First-principles data

When wz-GaN:Be,Ti with 4.17% Be and 4.17% Ti as percentages of all cation sites (stress-free, one quasi-random Ga44Be2Ti2N48 cell) is calculated with HSE06 on r2SCAN+rVV10 geometries (remark: this method missed its lab check), the theoretical E_gap (counting any defect levels) is 3.41 eV.
When zinc-blende-type AlN alloyed with Mg and V at cation fractions of 8.33% and 4.17%, respectively (stress-free, one quasi-random Al42Mg4V2N48 cell) is calculated with PBEsol (remark: the same calculation in HSE06 missed its lab check), the theoretical E_gap (counting any defect levels) is 0.62 eV.
When polar orthorhombic (Pca21) Hf0.5Zr0.5O2 with Cr on 12.5% of the cation sites and compensating vacancies on 3.12% of the O sites (stress-free, one quasi-random Hf14Zr14Cr4O62 cell, lowest unconstrained path found for polarization reversal in 32 formula units) is calculated with HSE06 on r2SCAN+rVV10 geometries (remark: the saddle is unconfirmed), the theoretical E_gap (at the transition state) is 3.84 eV.
We ran PBEsol on polar orthorhombic (Pca21) Hf0.5Zr0.5O2 with Sr on 6.25% of the cation sites and W on 6.25% of the cation sites (stress-free, one quasi-random Hf14Zr14Sr2W2O64 cell) (remark: not checked against measurements) and found that its theoretical E_gap (counting any defect levels) is 2.58 eV.
We ran HSE06 on r2SCAN+rVV10 geometries on wz-AlN:Be,Sn with 12.5% Be and 12.5% Sn as percentages of all cation sites (stress-free, one quasi-random Al36Be6Sn6N48 cell, lowest unconstrained path found for polarization reversal in 48 formula units) and found that its theoretical E_gap (at the transition state) is 3.26 eV.
We ran HSE06 on r2SCAN+rVV10 geometries on AlN in the flat-layer P6_3/mmc-type hexagonal structure (planarity imposed), with Li on 4.17% and Hf on 8.33% of cation sites (stress-free, one quasi-random Al42Hf4Li2N48 cell) (remark: this method missed its lab check) and found that its theoretical E_gap (counting any defect levels) is 3.54 eV.
When a ZrSSe-GaSe heterobilayer in AbbA CbA stacking with ZrSSe uppermost, its Se atoms at the interface, Zr in the middle and S outermost (sites lettered from the bottom, anions in capitals, strained to a common lattice) is calculated with rev-vdW-DF2 with spin-orbit coupling (remark: not checked against measurements), the theoretical E_gap is 0.54 eV.
We ran HSE06 on r2SCAN+rVV10 geometries on antipolar Hf0.5Zr0.5O2 (orthorhombic, Pbca, No. 61) with site occupancies of 3.12% La (cation) and 1.56% F (anion) (stress-free, one quasi-random Zr16Hf15LaO63F cell) (remark: not checked against measurements) and found that its theoretical E_gap (counting any defect levels) is 5.53 eV.
When Be/Sn co-doped rocksalt AlN with 16.7% Be and 16.7% Sn on the cation sites (stress-free, one quasi-random Al32Be8Sn8N48 cell) is calculated with LDA (remark: the same calculation in HSE06 missed its lab check), the theoretical E_gap (counting any defect levels) is 2.82 eV.
We ran HSE06 on r2SCAN+rVV10 geometries on zinc-blende-type GaN alloyed with Sr and Ge at cation fractions of 8.33% and 8.33%, respectively (stress-free, one quasi-random Ga40Sr4Ge4N48 cell) (remark: this method missed its lab check) and found that its theoretical E_gap (counting any defect levels) is 2.20 eV.
We ran r²SCAN on sphalerite-type Zn0.67Mg0.33O with Ga occupying 4.17% of the cation sublattice and compensating vacancies occupying 2.08% of it (stress-free, one quasi-random Zn29Mg16Ga2O48 cell) (remark: the same calculation in HSE06 missed its lab check) and found that its theoretical E_gap (counting any defect levels) is 1.62 eV.
We ran PBEsol with spin-orbit coupling on an NbOI2-type monolayer of NbOI2 (at -1% biaxial strain, relaxed from a polar start) (remark: not checked against measurements; it has no polar well) and found that its theoretical E_gap is 0.59 eV.